Computed values

PET-OMAD-S (machine-learned potential) predicts that the neutral V_Mg defect in cubic LiMg2Pt in Fm-3m, cubic (32-atom cell, from the pure elements) has an E_f of 1.22 eV.
PBEsol predicts that the neutral Fe_P defect in schreibersite (triiron phosphide) (32-atom cell, Fe-rich) has an E_f of 1.43 eV.
PBE gives the neutral V_Si defect (site 1 of 4) in trigonal TaSi4C5 in P3m1, trigonal (40-atom cell, from the pure elements) (remark: doubtful: it includes the strain energy of another functional's geometry) an E_f of 6.36 eV.
r²SCAN gives the neutral V_Ge defect in simple cubic germanium in Pm-3m, cubic (32-atom cell, from the pure elements) an E_f of 0.54 eV. In experiments on Ge (Fd-3m), the vacancy formation energy is 2.01 eV.
PET-OMat-S (machine-learned potential) predicts that a neutral Al interstitial in GaAl3B2N6 in Cm (36-atom cell, from the pure elements) has an E_f of 1.38 eV.
PBE predicts that the neutral V_Zr defect in a sheet of ZrTe5 (zirconium pentatelluride) (36-atom cell, Zr-rich) has an E_f of 4.64 eV.
AM05 gives the neutral V_O defect in tetragonal CsO2 (cesium superoxide) in I4/mmm, tetragonal (under -2% of biaxial strain in the (001) plane, 24-atom cell, Cs-rich) (remark: doubtful: it includes the strain energy of another functional's geometry) an E_f of 0.47 eV.
PET-OMAD-S (machine-learned potential) predicts that a neutral C vacancy (next to 1 Si and 3 W) in WSiC2 in P3m1 (36-atom cell, from the pure elements) has an E_f of 0.01 eV.
PBE gives the neutral Al_i defect in trigonal Al2NP in P3m1, trigonal (36-atom cell, from the pure elements) an E_f of 1.73 eV.
PBE predicts that the neutral V_Bi defect in tetragonal CuBiOTe in P4/nmm, tetragonal (32-atom cell, from the pure elements) has an E_f of 0.18 eV.
PBE predicts that the neutral Zr_Ti defect (site 2 of 3) in monoclinic ordered Zr0.25Ti0.75O2 in Cm, monoclinic (36-atom cell, from the pure elements) (remark: doubtful: it includes the strain energy of another functional's geometry) has an E_f of -0.69 eV.
r2SCAN+D3(BJ) predicts that the neutral Re_Mo defect (site 1 of 2) in orthorhombic Mo3ReS8 in Imm2, orthorhombic (24-atom cell, from the pure elements) (remark: doubtful: it includes the strain energy of another functional's geometry) has an E_f of 1.80 eV.
PBEsol predicts that a neutral Ge vacancy (site 4 of 5) in SnGe5Si2 in P3m1 (32-atom cell, from the pure elements) (remark: doubtful: it includes the strain energy of another functional's geometry) has an E_f of 2.42 eV.
LDA gives the neutral V_Sn defect (site 2 of 2) in rhombohedral LiSbSn2O6 in R3, rhombohedral (30-atom cell, from the pure elements) (remark: doubtful: it includes the strain energy of another functional's geometry) an E_f of 3.55 eV.
SevenNet-0 (machine-learned potential) predicts that the neutral In_Ga defect (6-fold site) in monoclinic InGaO3 in Cm, monoclinic (30-atom cell, from the pure elements) has an E_f of 0.39 eV.
PET-OMat-S (machine-learned potential) gives the neutral N_i defect in TiN (titanium nitride) (32-atom cell, N-rich) an E_f of 4.52 eV.
PBE predicts that the neutral V_O defect (site 2 of 6) in monoclinic MgCdSn2O6 in Cm, monoclinic (30-atom cell, from the pure elements) has an E_f of 3.17 eV.
PBEsol predicts that a neutral Ru-on-Ge antisite in RuGe in Pm-3m (32-atom cell, Ru-rich) (remark: doubtful) has an E_f of 1.60 eV.
r²SCAN gives the neutral V_Te defect (site 1 of 4) in orthorhombic ZrGeTe4 in Cmc2_1, orthorhombic (36-atom cell, from the pure elements) an E_f of 0.61 eV.
MACE-MPA-0 (machine-learned potential) gives the neutral V_O defect (next to 2 Sc) in orthorhombic ScPb2TaO6 in Amm2, orthorhombic (30-atom cell, from the pure elements) an E_f of 4.79 eV.
SevenNet-0 (machine-learned potential) predicts that the neutral Ga_Sc defect (site 1 of 2) in rhombohedral Sc2GaAlO6 in R3, rhombohedral (40-atom cell, from the pure elements) has an E_f of 4.09 eV.
LAK gives a neutral Hf-on-Sn antisite (site 1 of 2) in HfSn3O8 in Cmmm (24-atom cell, from the pure elements) (remark: doubtful: it includes the strain energy of another functional's geometry) an E_f of -5.69 eV.
PBE predicts that the neutral V_N defect in rhombohedral MgGeN2 (magnesium germanium nitride) in R-3m, rhombohedral (28-atom cell, from the pure elements) has an E_f of 3.21 eV.
PBE predicts that a neutral Si-on-W antisite in TaW2Si6 in Fmmm (27-atom cell, from the pure elements) has an E_f of 3.72 eV.
PBEsol predicts that a neutral Sn vacancy (site 2 of 2) in Sn3SiO8 in C2/m (36-atom cell, from the pure elements) (remark: doubtful: it includes the strain energy of another functional's geometry) has an E_f of 10.17 eV.
PET-OMat-S (machine-learned potential) predicts that the neutral V_N defect (site 3 of 8) in monoclinic Sn2Si3GeN8 in Pm, monoclinic (28-atom cell, from the pure elements) has an E_f of 2.97 eV.
LDA gives a neutral Ta vacancy in TaNbN2 in P-6m2 (36-atom cell, from the pure elements) an E_f of 3.86 eV.
PBEsol gives a neutral Li interstitial in InP in I-4m2 (under +2% of biaxial strain in the (001) plane, 32-atom cell, In-rich) (remark: doubtful) an E_f of -0.34 eV.
PBEsol+D3(BJ) gives the neutral V_N defect in rhombohedral Al6C3N2 in R-3m, rhombohedral (33-atom cell, from the pure elements) (remark: doubtful: it includes the strain energy of another functional's geometry) an E_f of 4.49 eV.
PBEsol gives the neutral V_Ge defect (site 2 of 3) in monoclinic SnGe3Si2N8 in Pm, monoclinic (28-atom cell, from the pure elements) an E_f of 8.87 eV.
optB88-vdW predicts that the neutral N_Se defect in monoclinic ZnN2H4Se in P2_1, monoclinic (32-atom cell, from the pure elements) (remark: doubtful: it includes the strain energy of another functional's geometry) has an E_f of 2.80 eV.
r²SCAN predicts that the neutral V_Al defect in tetragonal AlNbCo6 in P4/mmm, tetragonal (32-atom cell, from the pure elements) (remark: doubtful: it includes the strain energy of another functional's geometry) has an E_f of 1.82 eV.